DFT results

1. ordered Cd$_{0.8}$Hg$_{0.2}$O (1 0 0) surface in C2/m, 9.6 Å thick film: DFT (LDA) (remark: doubtful: it includes the strain energy of another functional's geometry) surface energy 1.62 J/m²
2. Sr4AuN2I in R-3m, Au_I^0 defect, 32-atom supercell, elemental reference states: PET-OMat-S (machine-learned potential) formation energy 2.09 eV
3. ScNi$_{8}$Au$_{3}$ in R3m, neutral antisite scandium on the gold sublattice ($\mathrm{Sc_{Au}}$) (next to 3 Au, 12 Ni and 1 Sc), supercell of 36 atoms: DFT-r2SCAN (remark: doubtful: the average over energy may be far from the value at the Fermi level itself, and can even change the other way) density of states within about 0.4 eV of the Fermi level 0.948 states/eV per atom
4. Ti$_{5}$Al$_{2}$CN$_{2}$ in R-3m, neutral antisite nitrogen on the carbon sublattice ($\mathrm{N_{C}}$), 40-atom cell, chemical potentials of the pure elements: optPBE-vdW (remark: doubtful: it includes the strain energy of another functional's geometry) formation energy -2.10 eV